Within HSE06, Cr on Si's site in β-Si3N4 [P63/m] (charge 0, spin 1, about Cs symmetry, nucleus: N with 2 Si at 1.73 Å and 1 Cr at 1.79 Å, 1.79 Å from the atom with the most spin) is found to have a ¹⁴N HFC principal value A_ii (lowest in magnitude) of -4.47 MHz, an intermediate-magnitude principal value of the ¹⁴N hyperfine tensor of -6.22 MHz, a largest-magnitude principal component of the nitrogen-14 hyperfine interaction of -6.45 MHz and a core spin-polarisation contribution to the ¹⁴N Fermi contact term of 1.23 MHz.
Ga-O bond breaking by H2O2(aq), without O-O scission, in Ga2O3 modeled as a GaF2(H2O)-OGa(OH)2(H2O) cluster (3 extra explicit H2O, [etchant] = 1 M, incoming ligand coordinates to the metal first) was studied in ωB97M-V/C-PCM//B3LYP-D4 (remark: this method missed its lab check; includes the metal's uptake of water; the metal may hold too few waters; forms with a further bridge, which can be much lower, were left out), where its Gibbs energy change ΔG for forming the prereaction complex from the separated reactants at 25 °C equals -24.2 kJ mol⁻¹, its relative Gibbs energy of TS1 (Ga-O formation, 25 °C, separated reactants taken as zero) equals -11.9 kJ mol⁻¹, its Gibbs free energy change from the separated reactants to the bond-intact intermediate bearing a new non-water ligand on the metal center at 25 °C equals -22.0 kJ mol⁻¹, its Gibbs free energy of TS2 (Ga–O bond cleavage) relative to the separated reactants at 25 °C equals 30.2 kJ mol⁻¹ and its Gibbs free energy change from the separated reactants to the product complex at 25 °C equals 20.4 kJ mol⁻¹.
Within optB88-vdW//r2SCAN+rVV10, the reaction [C5H7O2]* + Ru(tmm)(CO)3 → [C5H7O2]Ru(tmm)(CO)2* + CO (Ru(tmm)(CO)3 = tricarbonyl(trimethylenemethane)ruthenium) at a full inhibitor layer of acetylacetone (enol) (bound by Hacac → C5H7O2* + ½ H2; 2.5 per nm²) on clean ruthenium (0001) surface (supercell area of 1.57 nm²) (remark: not checked against measurements) is found to have an E_TS relative to the separated reactants of 0.85 eV, a barrier height measured from the adsorbed state of 1.54 eV, a final-state energy with products adsorbed, relative to reactants at infinite separation of 0.54 eV and a ΔE_r for non-interacting reactants going to non-interacting products of 0.79 eV.
the gas-phase oxidative addition IrCp + H2 → IrH2Cp was studied in PW6B95-D3(BJ)//ωB97X-D3(BJ) (remark: the same calculation in ωB97M-V missed its lab check on activation energies; a lower saddle may exist; strong spin-orbit coupling is left out), where its enthalpic barrier at 298 K from infinitely separated reactants along the triplet reaction path equals -1.8 kJ mol⁻¹.
Within ωB97M-V//ωB97X-D3(BJ), gaseous MoCp(NH2)⁺ (cation of: amido(cyclopentadienyl)molybdenum) is found to have a spin multiplicity of the ground state of 4.
Within ωB97M-V//ωB97X-D3(BJ), gaseous Zr(OMe)3(SMe) (name: (methanethiolato)trimethoxozirconium) (remark: not checked against measurements; the ion is at best metastable; a dipole-bound anion wouldn't show in this basis) is found to have an adiabatic electron affinity (AEA) of -0.10 eV.
Within rev-vdW-DF2, one chlorine atom incorporated in gamma-phase TiAl at the aluminum lattice site 5.5 Å below the (110) surface terminated by aluminum (Miller indices refer to the four-atom cell) is found to have a Cl z-coordinate relative to the top atoms of the clean slab (positive towards vacuum) of -5.49 Å, a Cl displacement from the ideal lattice site of 0.74 Å, a nearest-neighbor Cl–Ti distance of 2.44 Å, a nearest-neighbor Cl–Al distance of 2.96 Å, a Bader charge of the chlorine atom of -0.99 e and a maximum displacement of the host atoms of 0.13 Å.
a slab model of the monoclinic HfO2 (100) surface (P21/c, free-standing, 6 cation layers) (1 added O (peroxo) per side per 27 Å² cell) was studied in r2SCAN+rVV10 (remark: not checked against measurements), where its effective coordination number in cation layer 1, counted from the surface with the higher vacuum level equals 5.9, its effective coordination number in cation layer 2, counted from the surface with the higher vacuum level equals 6.7, its effective coordination number in cation layer 3, counted from the surface with the higher vacuum level equals 6.8, its effective coordination number in cation layer 4, counted from the surface with the higher vacuum level equals 6.8, its effective coordination number in cation layer 5, counted from the surface with the higher vacuum level equals 6.7 and its effective coordination number in cation layer 6, counted from the surface with the higher vacuum level equals 6.2.